Calculated properties

We ran HISS on V_O–S complex near the a-SiO2/a-InGaZnO4 interface (at a depth of 6.4 Å in amorphous InGaZnO4 from interface 1) (remark: one site in one model; the passivant doesn't stay bonded at the defect; includes a wider rearrangement of the stack; an unsure charge correction; the same calculation in HSE06 missed its lab check) and found that its (+6/+4) charge transition level above the VBM of amorphous InGaZnO4 is 2.37 eV.